Task: estimate the DFT-PBEsol result for Ba-alloyed RP Sr3Ti2O7 (1 Sr → Ba per 2 f.u.) (stress-free, space group Cmmm, the ideal Ruddlesden-Popper cell's axes a ≤ b) (remark: the same calculation in r2SCAN+rVV10 missed its lab check).
Answer: wavenumber of the soft transverse optical phonon polarised along a 80 cm-1, soft-mode frequency (E ∥ b) 80 cm-1, soft-mode frequency ω_s in the c direction 195 cm-1, proportion of the ionic dielectric response along a arising from the soft phonon 0.38, soft-mode share of the b-axis lattice permittivity 0.38 and fraction of the c-axis ionic permittivity due to the soft mode 0.26

Q: What does DFT-PBEsol give for KNbO3 (perovskite) ((001)-oriented film under -2% biaxial strain, space group P4mm, pseudocubic setting with a ≤ b) (remark: the same calculation in r2SCAN+rVV10 missed its lab check; the cell is polar, so this may be a frozen ferroelectric's response; r2SCAN+rVV10 missed a lab check of how strain shifts anatase's soft mode)?
A: The wavenumber of the soft transverse optical phonon polarised along a is 81 cm-1, the soft-mode frequency (E ∥ b) is 80 cm-1, the soft-mode frequency ω_s in the c direction is 179 cm-1, the proportion of the ionic dielectric response along a arising from the soft phonon is 0.97, the soft-mode share of the b-axis lattice permittivity is 0.97 and the fraction of the c-axis ionic permittivity due to the soft mode is 0.14.

Task: estimate the DFT-PBEsol result for SrHfO3 (perovskite) ((001)-oriented film under -2% biaxial strain, space group P21/m, pseudocubic setting with a ≤ b) (remark: the same calculation in r2SCAN+rVV10 missed its lab check; r2SCAN+rVV10 missed a lab check of how strain shifts anatase's soft mode).
Answer: wavenumber of the soft transverse optical phonon polarised along a 133 cm-1, soft-mode frequency (E ∥ b) 135 cm-1, soft-mode frequency ω_s in the c direction 171 cm-1, proportion of the ionic dielectric response along a arising from the soft phonon 0.20, soft-mode share of the b-axis lattice permittivity 0.18 and fraction of the c-axis ionic permittivity due to the soft mode 0.34

Task: estimate the DFT (LDA) result for a (100) superlattice of rutile TiO2 and SiO2 (7 and 1 cation planes in turn, stress-free, space group P2/m, the ideal rutile cell's axes) (remark: the same calculation in r2SCAN+rVV10 missed its lab check; undoped rutile TiO2 comes out much too soft).
Answer: wavenumber of the soft transverse optical phonon polarised along a 199 cm-1, soft-mode frequency (E ∥ b) 175 cm-1, soft-mode frequency ω_s in the c direction 142 cm-1, proportion of the ionic dielectric response along a arising from the soft phonon 0.31, soft-mode share of the b-axis lattice permittivity 0.34 and fraction of the c-axis ionic permittivity due to the soft mode 0.61

Task: estimate the DFT (LDA) result for anatase TiO2 with 1 Ti replaced by Si in a supercell of 8 formula units ((001) film at -2% biaxial strain, space group P2, the ideal anatase cell's axes a ≤ b) (remark: the same calculation in r2SCAN+rVV10 missed its lab check; r2SCAN+rVV10 missed a lab check of how strain shifts anatase's soft mode).
Answer: wavenumber of the soft transverse optical phonon polarised along a 499 cm-1, soft-mode frequency (E ∥ b) 499 cm-1, soft-mode frequency ω_s in the c direction 373 cm-1, proportion of the ionic dielectric response along a arising from the soft phonon 0.10, soft-mode share of the b-axis lattice permittivity 0.10 and fraction of the c-axis ionic permittivity due to the soft mode 0.64

Task: estimate the r2SCAN+rVV10 result for Ba-alloyed RP Sr3Ti2O7 (4 Sr → Ba per 2 f.u.) (lowest arrangement found, stress-free, space group Fmm2, the ideal Ruddlesden-Popper cell's axes a ≤ b) (remark: this method missed its lab check; functionals disagree on whether it's polar; the cell is polar, so this may be a frozen ferroelectric's response).
Answer: wavenumber of the soft transverse optical phonon polarised along a 81 cm-1, soft-mode frequency (E ∥ b) 81 cm-1, soft-mode frequency ω_s in the c direction 172 cm-1, proportion of the ionic dielectric response along a arising from the soft phonon 0.41, soft-mode share of the b-axis lattice permittivity 0.41 and fraction of the c-axis ionic permittivity due to the soft mode 0.36

Q: What does r2SCAN+rVV10 give for an anatase cell of 8 TiO2 units with 1 Lu and 1 Ta occupying Ti positions (lowest in energy of the arrangements tried, cell shape and volume relaxed, space group P2, parent anatase cell axes with a ≤ b) (remark: this method missed its lab check; functionals disagree on whether it's polar; the cell is polar, so this may be a frozen ferroelectric's response; its symmetry isn't settled)?
A: The wavenumber of the soft transverse optical phonon polarised along a is 93 cm-1, the soft-mode frequency (E ∥ b) is 93 cm-1, the soft-mode frequency ω_s in the c direction is 93 cm-1, the proportion of the ionic dielectric response along a arising from the soft phonon is 0.16, the soft-mode share of the b-axis lattice permittivity is 0.16 and the fraction of the c-axis ionic permittivity due to the soft mode is 0.15.

Q: What does r2SCAN+rVV10 give for r-TiO2 (rutile phase) (P42/mnm film in (110) orientation, epitaxial strain η = 0%, ideal rutile axes labeled so that a ≤ b) (remark: this method missed its lab check; r2SCAN+rVV10 missed a lab check of how strain shifts anatase's soft mode; undoped rutile TiO2 comes out much too soft)?
A: The wavenumber of the soft transverse optical phonon polarised along a is 110 cm-1, the soft-mode frequency (E ∥ b) is 110 cm-1, the soft-mode frequency ω_s in the c direction is 106 cm-1, the proportion of the ionic dielectric response along a arising from the soft phonon is 0.49, the soft-mode share of the b-axis lattice permittivity is 0.49 and the fraction of the c-axis ionic permittivity due to the soft mode is 1.

Task: estimate the DFT-PBEsol result for the 8-formula-unit CaTiO3 perovskite supercell with 1 Ta substituted for Ti and 1 N for O (zero-stress geometry in P1, lowest-energy atomic arrangement found, axes chosen so that a_pc ≤ b_pc ≤ c_pc) (remark: the same calculation in r2SCAN+rVV10 missed its lab check; functionals disagree on how polar it is; the cell is polar, so this may be a frozen ferroelectric's response).
Answer: wavenumber of the soft transverse optical phonon polarised along a 55 cm-1, soft-mode frequency (E ∥ b) 55 cm-1, soft-mode frequency ω_s in the c direction 83 cm-1, proportion of the ionic dielectric response along a arising from the soft phonon 0.27, soft-mode share of the b-axis lattice permittivity 0.48 and fraction of the c-axis ionic permittivity due to the soft mode 0.25

Q: What does r2SCAN+rVV10 give for BaZrO3 (perovskite) ((001)-oriented film under -2% biaxial strain, space group I4/mcm, pseudocubic setting with a ≤ b) (remark: this method missed its lab check; r2SCAN+rVV10 missed a lab check of how strain shifts anatase's soft mode)?
A: The wavenumber of the soft transverse optical phonon polarised along a is 136 cm-1, the soft-mode frequency (E ∥ b) is 136 cm-1, the soft-mode frequency ω_s in the c direction is 138 cm-1, the proportion of the ionic dielectric response along a arising from the soft phonon is 0.32, the soft-mode share of the b-axis lattice permittivity is 0.32 and the fraction of the c-axis ionic permittivity due to the soft mode is 0.54.

Task: estimate the DFT-PBEsol result for a (111) superlattice of perovskite SrTiO3 and SrZrO3 (1 and 1 cation planes in turn, stress-free, space group P21/c, pseudocubic axes a ≤ b ≤ c) (remark: the same calculation in r2SCAN+rVV10 missed its lab check; omits the quantum motion that keeps real SrTiO3 non-polar).
Answer: wavenumber of the soft transverse optical phonon polarised along a 126 cm-1, soft-mode frequency (E ∥ b) 106 cm-1, soft-mode frequency ω_s in the c direction 106 cm-1, proportion of the ionic dielectric response along a arising from the soft phonon 0.43, soft-mode share of the b-axis lattice permittivity 0.12 and fraction of the c-axis ionic permittivity due to the soft mode 0.12

Q: What does r2SCAN+rVV10 give for In/Ta co-substituted rutile TiO2 (4 In and 4 Ta per 8 f.u., each replacing one Ti) (zero-stress geometry in P-421m, lowest-energy atomic arrangement found, directions of the perfect rutile cell, taking a ≤ b) (remark: this method missed its lab check; undoped rutile TiO2 comes out much too soft)?
A: The wavenumber of the soft transverse optical phonon polarised along a is 194 cm-1, the soft-mode frequency (E ∥ b) is 194 cm-1, the soft-mode frequency ω_s in the c direction is 247 cm-1, the proportion of the ionic dielectric response along a arising from the soft phonon is 0.74, the soft-mode share of the b-axis lattice permittivity is 0.74 and the fraction of the c-axis ionic permittivity due to the soft mode is 0.11.

Task: estimate the DFT-PBEsol result for anatase TiO2 with 1 Ti replaced by Zr in a supercell of 8 formula units (unstressed P-42m structure, a ≤ b in the ideal anatase setting) (remark: the same calculation in r2SCAN+rVV10 missed its lab check).
Answer: wavenumber of the soft transverse optical phonon polarised along a 88 cm-1, soft-mode frequency (E ∥ b) 88 cm-1, soft-mode frequency ω_s in the c direction 295 cm-1, proportion of the ionic dielectric response along a arising from the soft phonon 0.36, soft-mode share of the b-axis lattice permittivity 0.36 and fraction of the c-axis ionic permittivity due to the soft mode 0.46

Q: What does r2SCAN+rVV10 give for perovskite NaTaO3 ((001) film at 0% biaxial strain, space group Pnma, pseudocubic axes a ≤ b) (remark: this method missed its lab check; r2SCAN+rVV10 missed a lab check of how strain shifts anatase's soft mode; the soft mode is very sensitive to the pseudopotentials)?
A: The wavenumber of the soft transverse optical phonon polarised along a is 116 cm-1, the soft-mode frequency (E ∥ b) is 91 cm-1, the soft-mode frequency ω_s in the c direction is 91 cm-1, the proportion of the ionic dielectric response along a arising from the soft phonon is 0.91, the soft-mode share of the b-axis lattice permittivity is 0.33 and the fraction of the c-axis ionic permittivity due to the soft mode is 0.57.

Q: What does DFT (LDA) give for perovskite CaZrO3 ((111) film at 0% biaxial strain, space group P21/c, pseudocubic axes a ≤ b ≤ c) (remark: the same calculation in r2SCAN+rVV10 missed its lab check; r2SCAN+rVV10 missed a lab check of how strain shifts anatase's soft mode)?
A: The wavenumber of the soft transverse optical phonon polarised along a is 80 cm-1, the soft-mode frequency (E ∥ b) is 174 cm-1, the soft-mode frequency ω_s in the c direction is 174 cm-1, the proportion of the ionic dielectric response along a arising from the soft phonon is 0.69, the soft-mode share of the b-axis lattice permittivity is 0.16 and the fraction of the c-axis ionic permittivity due to the soft mode is 0.16.

Q: What does DFT-PBEsol give for anatase TiO2 with 2 Sc for Ti and 2 F for O in 8 formula units (lowest arrangement found, stress-free, space group C2/m, the ideal anatase cell's axes a ≤ b) (remark: the same calculation in r2SCAN+rVV10 missed its lab check)?
A: The wavenumber of the soft transverse optical phonon polarised along a is 76 cm-1, the soft-mode frequency (E ∥ b) is 142 cm-1, the soft-mode frequency ω_s in the c direction is 141 cm-1, the proportion of the ionic dielectric response along a arising from the soft phonon is 0.12, the soft-mode share of the b-axis lattice permittivity is 0.27 and the fraction of the c-axis ionic permittivity due to the soft mode is 0.11.

Q: What does DFT-PBEsol give for the 4-formula-unit perovskite SrTiO3 cell containing 1 Bi and 1 Na in place of Sr atoms (unstressed, most stable arrangement identified, Pm space group, pseudo-cubic notation with a ≤ b ≤ c) (remark: the same calculation in r2SCAN+rVV10 missed its lab check; the cell is polar, so this may be a frozen ferroelectric's response; omits the quantum motion that keeps real SrTiO3 non-polar)?
A: The wavenumber of the soft transverse optical phonon polarised along a is 96 cm-1, the soft-mode frequency (E ∥ b) is 116 cm-1, the soft-mode frequency ω_s in the c direction is 72 cm-1, the proportion of the ionic dielectric response along a arising from the soft phonon is 0.18, the soft-mode share of the b-axis lattice permittivity is 0.28 and the fraction of the c-axis ionic permittivity due to the soft mode is 0.12.

Q: What does DFT-PBEsol give for rutile-type TiO2 with 2 substitutional Al on the Ti sublattice and 1 vacancy on the O sublattice per 16-formula-unit cell (lowest-energy arrangement considered, +2% biaxial epitaxial strain, (101) film, SG P1, axes as in ideal rutile) (remark: the same calculation in r2SCAN+rVV10 missed its lab check; the rutile cell can't hold a distortion that may lower it; for one orientation of the dopants; the cell is polar, so this may be a frozen ferroelectric's response; r2SCAN+rVV10 missed a lab check of how strain shifts anatase's soft mode; undoped rutile TiO2 comes out much too soft)?
A: The wavenumber of the soft transverse optical phonon polarised along a is 80 cm-1, the soft-mode frequency (E ∥ b) is 80 cm-1, the soft-mode frequency ω_s in the c direction is 80 cm-1, the proportion of the ionic dielectric response along a arising from the soft phonon is 0.23, the soft-mode share of the b-axis lattice permittivity is 0.35 and the fraction of the c-axis ionic permittivity due to the soft mode is 0.32.

Q: What does DFT (LDA) give for the Sr4Ti3O10 member of the Ruddlesden-Popper homologous series ((001) film at -0.5% biaxial strain, space group Cmce, the ideal Ruddlesden-Popper cell's axes a ≤ b) (remark: the same calculation in r2SCAN+rVV10 missed its lab check; r2SCAN+rVV10 missed a lab check of how strain shifts anatase's soft mode)?
A: The wavenumber of the soft transverse optical phonon polarised along a is 105 cm-1, the soft-mode frequency (E ∥ b) is 105 cm-1, the soft-mode frequency ω_s in the c direction is 190 cm-1, the proportion of the ionic dielectric response along a arising from the soft phonon is 0.13, the soft-mode share of the b-axis lattice permittivity is 0.13 and the fraction of the c-axis ionic permittivity due to the soft mode is 0.30.

Q: What does r2SCAN+rVV10 give for a (001) SrTiO3/LaAlO3 perovskite SL (P4bm phase, stress-free 2/2 cation-layer sequence, a ≤ b along the pseudocubic axes) (remark: this method missed its lab check; omits the quantum motion that keeps real SrTiO3 non-polar)?
A: The wavenumber of the soft transverse optical phonon polarised along a is 154 cm-1, the soft-mode frequency (E ∥ b) is 154 cm-1, the soft-mode frequency ω_s in the c direction is 136 cm-1, the proportion of the ionic dielectric response along a arising from the soft phonon is 0.41, the soft-mode share of the b-axis lattice permittivity is 0.41 and the fraction of the c-axis ionic permittivity due to the soft mode is 0.23.

Task: estimate the DFT-PBEsol result for the 8-formula-unit perovskite SrTiO3 cell containing 1 La and 1 Li in place of Sr atoms (lowest arrangement found, stress-free, space group Amm2, pseudocubic axes a ≤ b ≤ c) (remark: the same calculation in r2SCAN+rVV10 missed its lab check; the cell is polar, so this may be a frozen ferroelectric's response; omits the quantum motion that keeps real SrTiO3 non-polar).
Answer: wavenumber of the soft transverse optical phonon polarised along a 83 cm-1, soft-mode frequency (E ∥ b) 139 cm-1, soft-mode frequency ω_s in the c direction 139 cm-1, proportion of the ionic dielectric response along a arising from the soft phonon 0.18, soft-mode share of the b-axis lattice permittivity 0.17 and fraction of the c-axis ionic permittivity due to the soft mode 0.17

Q: What does r2SCAN+rVV10 give for perovskite SrHfO3 with 1 substitutional Sc_Hf and 1 interstitial H in 8 formula units (zero-stress geometry in P1, lowest-energy atomic arrangement found, axes chosen so that a_pc ≤ b_pc ≤ c_pc) (remark: this method missed its lab check)?
A: The wavenumber of the soft transverse optical phonon polarised along a is 225 cm-1, the soft-mode frequency (E ∥ b) is 243 cm-1, the soft-mode frequency ω_s in the c direction is 131 cm-1, the proportion of the ionic dielectric response along a arising from the soft phonon is 0.17, the soft-mode share of the b-axis lattice permittivity is 0.12 and the fraction of the c-axis ionic permittivity due to the soft mode is 0.10.

Task: estimate the DFT (LDA) result for an anatase cell of 8 TiO2 units with 1 Ba and 2 Ta occupying Ti positions (lowest in energy of the arrangements tried, cell shape and volume relaxed, space group P2, parent anatase cell axes with a ≤ b) (remark: the same calculation in r2SCAN+rVV10 missed its lab check).
Answer: wavenumber of the soft transverse optical phonon polarised along a 250 cm-1, soft-mode frequency (E ∥ b) 250 cm-1, soft-mode frequency ω_s in the c direction 264 cm-1, proportion of the ionic dielectric response along a arising from the soft phonon 0.12, soft-mode share of the b-axis lattice permittivity 0.12 and fraction of the c-axis ionic permittivity due to the soft mode 0.35

Task: estimate the DFT (LDA) result for a (001) SrTiO3/BaZrO3 perovskite SL (1 and 1 cation planes in turn, stress-free, space group Pc, pseudocubic axes a ≤ b) (remark: the same calculation in r2SCAN+rVV10 missed its lab check; the cell is polar, so this may be a frozen ferroelectric's response; omits the quantum motion that keeps real SrTiO3 non-polar).
Answer: wavenumber of the soft transverse optical phonon polarised along a 131 cm-1, soft-mode frequency (E ∥ b) 131 cm-1, soft-mode frequency ω_s in the c direction 199 cm-1, proportion of the ionic dielectric response along a arising from the soft phonon 0.11, soft-mode share of the b-axis lattice permittivity 0.11 and fraction of the c-axis ionic permittivity due to the soft mode 0.56